Simulation summary

Compound, Space group, System, Theory, Lowest zone-centre optic mode frequency (negative when imaginary) [cm⁻¹]
rhombohedral selenium, No. 148, pressurized to 4 GPa, vdW-DF3-opt2, 99.58